DFT results

TiSi(210) surface reaction SiBrCl* → SiCl* + Br* (Si-terminated slab, cell edges b < c < a)
functional: harmonic transition-state theory on rev-vdW-DF2
remark: this method missed its lab check on barriers
log10 k$_{fwd}$ (s⁻¹) at 200 °C: 11.5
log10 k$_{fwd}$ (s⁻¹) at 300 °C: 11.7
log10 k$_{fwd}$ (s⁻¹) at 400 °C: 11.9
log10 of the reverse rate constant in s⁻¹ at 300 °C, per site at unit coverages: 12.0

the reaction Ru(C6H6)(chd)* + O* → Ru(cyclo[CH2CHCHCHCHCH])(C6H6)* + OH* on Ru(10-15), chd: 1,3-cyclohexadiene
functional: harmonic transition-state theory on r2SCAN+rVV10//rev-vdW-DF2
remark: the same calculation in rev-vdW-DF2 missed its lab check on barriers
log10(k$_{f}$/s⁻¹) at 200 °C, per site at unit coverages: -10.6
log10(k$_{f}$/s⁻¹) at 300 °C, per site at unit coverages: -6.5
log10(k$_{f}$/s⁻¹) at 400 °C, per site at unit coverages: -3.5
log10 of the reverse rate constant in s⁻¹ at 300 °C, per site at unit coverages: -21.2

the reaction CH3CH2C(O)CHCHCHCH* + O* → CH3CH2C(O)CHCHCCH* + OH* on Mo(110)
functional: harmonic transition-state theory on rev-vdW-DF2
remark: this method missed its lab check on barriers
log10(k$_{f}$/s⁻¹) at 200 °C, per site at unit coverages: -2.1
log10(k$_{f}$/s⁻¹) at 300 °C, per site at unit coverages: 0.6
log10(k$_{f}$/s⁻¹) at 400 °C, per site at unit coverages: 2.5
log10 of the reverse rate constant in s⁻¹ at 300 °C, per site at unit coverages: 4.2

CH$_{2}$CCH(ads) → CHCCH(ads) + H(ads) on the W(110) surface
functional: harmonic transition-state theory on RPBE//rev-vdW-DF2
log10 k$_{fwd}$ (s⁻¹) at 200 °C: 3.5
log10 k$_{fwd}$ (s⁻¹) at 300 °C: 5.2
log10 k$_{fwd}$ (s⁻¹) at 400 °C: 6.4
log10 of the reverse rate constant in s⁻¹ at 300 °C, per site at unit coverages: 3.4

CHCHCHC* → C$_{2}$H$_{2}$* + CHC* on Al/Rh-terminated RhAl(110)
functional: harmonic transition-state theory on rev-vdW-DF2
remark: this method missed its lab check on barriers; a much lower path may exist
log10 k$_{fwd}$ (s⁻¹) at 200 °C: -1.0
log10 k$_{fwd}$ (s⁻¹) at 300 °C: 1.5
log10 k$_{fwd}$ (s⁻¹) at 400 °C: 3.3
log10 of the reverse rate constant in s⁻¹ at 300 °C, per site at unit coverages: 0.2

reaction Al(CH3)* + H* → Al* + CH4* on Al-terminated γ-TiAl(110)
functional: harmonic transition-state theory on RPBE//rev-vdW-DF2
log10(k$_{f}$/s⁻¹) at 200 °C, per site at unit coverages: -10.6
log10(k$_{f}$/s⁻¹) at 300 °C, per site at unit coverages: -6.5
log10(k$_{f}$/s⁻¹) at 400 °C, per site at unit coverages: -3.6
log10 of the reverse rate constant in s⁻¹ at 300 °C, per site at unit coverages: -1.1

NH$_{3}$* + F* → NH$_{2}$* + HF* on Rh(111)
functional: harmonic transition-state theory on RPBE//rev-vdW-DF2
remark: a lower minimum lies just before the saddle
log10(k$_{f}$/s⁻¹) at 200 °C, per site at unit coverages: 6.3
log10(k$_{f}$/s⁻¹) at 300 °C, per site at unit coverages: 7.3
log10(k$_{f}$/s⁻¹) at 400 °C, per site at unit coverages: 8.0

C$_{2}$H$_{6}$(a) → 2 CH$_{3}$(a) step on a tetragonal WSi$_{2}$(112) slab with Si termination
functional: harmonic transition-state theory on rev-vdW-DF2
remark: this method missed its lab check on barriers
log10 k$_{fwd}$ (s⁻¹) at 200 °C: -8.8
log10 k$_{fwd}$ (s⁻¹) at 300 °C: -5.1
log10 k$_{fwd}$ (s⁻¹) at 400 °C: -2.4
log10 of the reverse rate constant in s⁻¹ at 300 °C, per site at unit coverages: -16.2
log10 of the reactive sticking coefficient at 300 °C: -17.1

MoSi$_{2}$(110) surface step SiH$_{2}$Cl(a) → SiH$_{2}$(a) + Cl(a) (tetragonal phase, Mo/Si-terminated)
functional: harmonic transition-state theory on rev-vdW-DF2
remark: this method missed its lab check on barriers
log10 k$_{fwd}$ (s⁻¹) at 200 °C: 11.7
log10 k$_{fwd}$ (s⁻¹) at 300 °C: 11.8
log10 k$_{fwd}$ (s⁻¹) at 400 °C: 11.9
log10 of the reverse rate constant in s⁻¹ at 300 °C, per site at unit coverages: 7.1

the reaction CH3CH2CH2CH2* → CH3CH2CH2CH* + H* on Si-terminated C49-TiSi2(021) (axes a < c < b)
functional: harmonic transition-state theory on r2SCAN+rVV10//rev-vdW-DF2
remark: the same calculation in rev-vdW-DF2 missed its lab check on barriers
log10 k$_{fwd}$ (s⁻¹) at 200 °C: 3.7
log10 k$_{fwd}$ (s⁻¹) at 300 °C: 5.4
log10 k$_{fwd}$ (s⁻¹) at 400 °C: 6.6
log10 of the reverse rate constant in s⁻¹ at 300 °C, per site at unit coverages: 8.4

decomposition of chemisorbed or physisorbed CH$_{3}$N(CH$_{3}$)CH$_{2}$C(CH$_{3}$)O to surface-bound CH$_{3}$CCH$_{2}$N(CH$_{3}$)CH$_{3}$ and O on Al/Ni-terminated NiAl(110)
functional: harmonic transition-state theory on RPBE//rev-vdW-DF2
remark: the reactant is unbound in this method, so this means little
log10 k$_{fwd}$ (s⁻¹) at 200 °C: 8.0
log10 k$_{fwd}$ (s⁻¹) at 300 °C: 9.0
log10 k$_{fwd}$ (s⁻¹) at 400 °C: 9.7

transfer of one hydrogen atom from adsorbed CH$_{2}$NH$_{2}$ to the Mo/N-terminated β-Mo$_{2}$N(001) surface to leave adsorbed CHNH$_{2}$
functional: harmonic transition-state theory on r2SCAN+rVV10//rev-vdW-DF2
remark: the same calculation in rev-vdW-DF2 missed its lab check on barriers; the program warned about an electronic state
log10 k$_{fwd}$ (s⁻¹) at 200 °C: 5.9
log10 k$_{fwd}$ (s⁻¹) at 300 °C: 7.0
log10 k$_{fwd}$ (s⁻¹) at 400 °C: 7.9

reaction Pt(acac)* + H* → Pt* + Hacac* on Si-terminated PtSi(011) (axes b < a < c), Hacac: acetylacetone (enol), acac: acetylacetonate
functional: harmonic transition-state theory on rev-vdW-DF2
remark: this method missed its lab check on barriers; the barrier may be far too high, as the path may not begin at the reactant's lowest pose
log10(k$_{f}$/s⁻¹) at 200 °C, per site at unit coverages: -6.1
log10(k$_{f}$/s⁻¹) at 300 °C, per site at unit coverages: -2.4
log10(k$_{f}$/s⁻¹) at 400 °C, per site at unit coverages: 0.2
log10 of the reverse rate constant in s⁻¹ at 300 °C, per site at unit coverages: 6.9

splitting of chemisorbed SiClF$_{2}$ into adsorbed SiClF and a fluorine adatom on Si-terminated TaSi$_{2}$(10$\bar{1}$2)
functional: harmonic transition-state theory on RPBE//rev-vdW-DF2
log10 k$_{fwd}$ (s⁻¹) at 200 °C: 10.0
log10 k$_{fwd}$ (s⁻¹) at 300 °C: 10.4
log10 k$_{fwd}$ (s⁻¹) at 400 °C: 10.7

splitting of chemisorbed CH$_{3}$CH$_{2}$CH$_{2}$CH into adsorbed CH$_{3}$CH$_{2}$CH$_{2}$C and a hydrogen adatom on Si-terminated NbSi$_{2}$(10$\bar{1}$2)
functional: harmonic transition-state theory on r2SCAN+rVV10//rev-vdW-DF2
remark: the same calculation in rev-vdW-DF2 missed its lab check on barriers
log10 k$_{fwd}$ (s⁻¹) at 200 °C: 7.9
log10 k$_{fwd}$ (s⁻¹) at 300 °C: 8.8
log10 k$_{fwd}$ (s⁻¹) at 400 °C: 9.4
log10 of the reverse rate constant in s⁻¹ at 300 °C, per site at unit coverages: 5.8

surface reaction SiHI$_{2}$* → SiHI* + I* on the Ni-terminated δ-Ni$_{2}$Si(100) surface (axes b < a < c)
functional: harmonic transition-state theory on RPBE//rev-vdW-DF2
remark: no saddle was found on the path; further bonds break past the saddle
log10 k$_{fwd}$ (s⁻¹) at 200 °C: 13.0
log10 k$_{fwd}$ (s⁻¹) at 300 °C: 13.1
log10 k$_{fwd}$ (s⁻¹) at 400 °C: 13.1
log10 of the reverse rate constant in s⁻¹ at 300 °C, per site at unit coverages: 9.0

the reaction Al(iPr-amd)I* → Al(iPr-amd)* + I* on Al/Co-terminated CoAl(110), iPr-amd: N,N'-diisopropylacetamidinate
functional: harmonic transition-state theory on r2SCAN+rVV10//rev-vdW-DF2
remark: the same calculation in rev-vdW-DF2 missed its lab check on barriers; a bond is so stretched that an adsorbate may be little more than its pieces; the slab's lower magnetic state isn't used
log10 k$_{fwd}$ (s⁻¹) at 200 °C: 7.4
log10 k$_{fwd}$ (s⁻¹) at 300 °C: 8.3
log10 k$_{fwd}$ (s⁻¹) at 400 °C: 9.0

splitting of chemisorbed SiCl$_{3}$ into adsorbed SiCl$_{2}$ and a chlorine adatom on Si-terminated Mo$_{5}$Si$_{3}$(110)
functional: harmonic transition-state theory on rev-vdW-DF2
remark: this method missed its lab check on barriers
log10 k$_{fwd}$ (s⁻¹) at 200 °C: 9.7
log10 k$_{fwd}$ (s⁻¹) at 300 °C: 10.2
log10 k$_{fwd}$ (s⁻¹) at 400 °C: 10.6
log10 of the reverse rate constant in s⁻¹ at 300 °C, per site at unit coverages: 2.8

the reaction CH3C(C)CH2* → CH3C(C)CH* + H* on Ni(111)
functional: harmonic transition-state theory on optB88-vdW//rev-vdW-DF2
remark: the same calculation in rev-vdW-DF2 missed its lab check on barriers
log10 k$_{fwd}$ (s⁻¹) at 200 °C: 8.4
log10 k$_{fwd}$ (s⁻¹) at 300 °C: 9.3
log10 k$_{fwd}$ (s⁻¹) at 400 °C: 9.9
log10 of the reverse rate constant in s⁻¹ at 300 °C, per site at unit coverages: 7.9

splitting of Al(CH3)Cl2* into AlCl2* and CH3* on the Al3Ti(110) surface with aluminum as the outermost layer
functional: harmonic transition-state theory on rev-vdW-DF2
remark: this method missed its lab check on barriers
log10 k$_{fwd}$ (s⁻¹) at 200 °C: 8.6
log10 k$_{fwd}$ (s⁻¹) at 300 °C: 9.2
log10 k$_{fwd}$ (s⁻¹) at 400 °C: 9.6
log10 of the reverse rate constant in s⁻¹ at 300 °C, per site at unit coverages: 11.7
log10 of the reactive sticking coefficient at 300 °C: 0.0

the reaction SiH2N(C(CH3)(NCH(CH3)2))(CH(CH3)2)* → SiHN(C(CH3)(NCH(CH3)2))(CH(CH3)2)* + H* on Cu(111)
functional: harmonic transition-state theory on rev-vdW-DF2
remark: this method missed its lab check on barriers
log10 k$_{fwd}$ (s⁻¹) at 200 °C: 8.5
log10 k$_{fwd}$ (s⁻¹) at 300 °C: 9.3
log10 k$_{fwd}$ (s⁻¹) at 400 °C: 9.9
log10 of the reverse rate constant in s⁻¹ at 300 °C, per site at unit coverages: 11.1

reaction CH3C(CH2)C(CH3)CH3* → dmbd* + H* on Al-terminated RuAl(100), dmbd: 2,3-dimethylbutadiene
functional: harmonic transition-state theory on optB88-vdW//rev-vdW-DF2
remark: the same calculation in rev-vdW-DF2 missed its lab check on barriers
log10 k$_{fwd}$ (s⁻¹) at 200 °C: 1.0
log10 k$_{fwd}$ (s⁻¹) at 300 °C: 3.0
log10 k$_{fwd}$ (s⁻¹) at 400 °C: 4.5
log10 of the reverse rate constant in s⁻¹ at 300 °C, per site at unit coverages: 0.9

reaction Cu(Me-amd)* → Cu(CH3NC(CH3)NCH2)* + H* on Al-terminated θ-CuAl2(001), Me-amd: N,N'-dimethylacetamidinate
functional: harmonic transition-state theory on r2SCAN+rVV10//rev-vdW-DF2
remark: the same calculation in rev-vdW-DF2 missed its lab check on barriers; the surface itself rearranges
log10 k$_{fwd}$ (s⁻¹) at 200 °C: 6.8
log10 k$_{fwd}$ (s⁻¹) at 300 °C: 7.5
log10 k$_{fwd}$ (s⁻¹) at 400 °C: 8.0
log10 of the reverse rate constant in s⁻¹ at 300 °C, per site at unit coverages: 8.8
log10 of the reactive sticking coefficient at 300 °C: 0.0

dissociation step *CNH$_{2}$ → *NH$_{2}$ + *C on the Si-terminated (111) facet of NiSi$_{2}$
functional: harmonic transition-state theory on RPBE//rev-vdW-DF2
log10 k$_{fwd}$ (s⁻¹) at 200 °C: 2.5
log10 k$_{fwd}$ (s⁻¹) at 300 °C: 4.3
log10 k$_{fwd}$ (s⁻¹) at 400 °C: 5.6
log10 of the reverse rate constant in s⁻¹ at 300 °C, per site at unit coverages: 2.1

splitting of chemisorbed AlClF into adsorbed AlF and a chlorine adatom on Al-terminated Al$_{3}$Ta(110)
functional: harmonic transition-state theory on RPBE//rev-vdW-DF2
log10 k$_{fwd}$ (s⁻¹) at 200 °C: 3.8
log10 k$_{fwd}$ (s⁻¹) at 300 °C: 5.3
log10 k$_{fwd}$ (s⁻¹) at 400 °C: 6.3
log10 of the reverse rate constant in s⁻¹ at 300 °C, per site at unit coverages: 8.2

surface reaction SiHN(C(CH$_{3}$)(NCH$_{3}$))(CH$_{3}$)(ads) → Me-amd(ads) + SiH(ads) on RuSi(110) (CsCl structure type, Ru/Si termination), Me-amd: N,N'-dimethylacetamidinate
functional: harmonic transition-state theory on rev-vdW-DF2
remark: this method missed its lab check on barriers
log10 k$_{fwd}$ (s⁻¹) at 200 °C: 7.6
log10 k$_{fwd}$ (s⁻¹) at 300 °C: 8.4
log10 k$_{fwd}$ (s⁻¹) at 400 °C: 9.0
log10 of the reverse rate constant in s⁻¹ at 300 °C, per site at unit coverages: 10.1

Al(C$_{2}$H$_{5}$)$_{3}$I* → Al(C$_{2}$H$_{5}$)$_{2}$I* + C$_{2}$H$_{5}$* on Al/Sc-terminated Al$_{3}$Sc(111)
functional: harmonic transition-state theory on RPBE//rev-vdW-DF2
remark: no saddle, as the path falls straight to the products
log10 k$_{fwd}$ (s⁻¹) at 200 °C: 5.9
log10 k$_{fwd}$ (s⁻¹) at 300 °C: 6.8
log10 k$_{fwd}$ (s⁻¹) at 400 °C: 7.5

the reaction CH3CH2OH* + F* → CH3CH2O* + HF* on Ir(111)
functional: harmonic transition-state theory on rev-vdW-DF2
remark: this method missed its lab check on barriers; a lower minimum lies just before the saddle
log10(k$_{f}$/s⁻¹) at 200 °C, per site at unit coverages: 12.9
log10(k$_{f}$/s⁻¹) at 300 °C, per site at unit coverages: 13.1
log10(k$_{f}$/s⁻¹) at 400 °C, per site at unit coverages: 13.1

Ir(CH$_{2}$CHCH$_{2}$)(CO)$_{2}$* → Ir(CO)$_{2}$* + CH$_{2}$CHCH$_{2}$* on Al/Ir-terminated IrAl(110)
functional: harmonic transition-state theory on rev-vdW-DF2
remark: this method missed its lab check on barriers
log10 k$_{fwd}$ (s⁻¹) at 200 °C: 4.3
log10 k$_{fwd}$ (s⁻¹) at 300 °C: 5.9
log10 k$_{fwd}$ (s⁻¹) at 400 °C: 7.1
log10 of the reverse rate constant in s⁻¹ at 300 °C, per site at unit coverages: 4.1